step CH₃CH₂OH* → CH₂CH₂OH* + H* on TMM-precovered Ru(0001) (2.9 TMM/nm²), 1.02 nm² cell, tmm: trimethylenemethane by RPBE//rev-vdW-DF2 (remark: it binds differently on the clean surface) -> transition-state energy relative to that on the clean surface, both referenced to the gas phase 2.02 eV
decomposition of chemisorbed OH into hydrogen and oxygen adatoms on Ir(211) pre-covered with 9.1 oxygen atoms per nm², 1.09 nm² cell by rev-vdW-DF2 (remark: this method missed its lab check on clean surfaces' barriers; the layer has a lower arrangement that the search missed; the layer rearranges into a higher form than its reference, and a lower one may exist; the search may have missed a lower arrangement of the layer) -> transition-state energy relative to that on the clean surface, both referenced to the gas phase 1.18 eV
CH₃CH₂OH* dissociation to CH₃CH₂O* and H* on the PhEt-covered Mo(110) surface (1.7 PhEt/nm²), 1.75 nm² cell, PhEt: ethylbenzene by RPBE//rev-vdW-DF2 (remark: the search may have missed a lower arrangement of the layer; the clean surface's cell may differ in width) -> transition-state energy relative to that on the clean surface, both referenced to the gas phase 0.34 eV
reaction Rh(C2H4)2(acac)* → Rh(C2H4)2* + acac* on Rh(211) precovered with 5.6 Al per nm², 1.78 nm² cell, acac: acetylacetonate by r²SCAN+rVV10//rev-vdW-DF2 (remark: the same calculation in rev-vdW-DF2 missed its lab check on clean surfaces' barriers; the slab's lower magnetic state isn't used; it binds differently on the clean surface) -> transition-state energy relative to that on the clean surface, both referenced to the gas phase -0.09 eV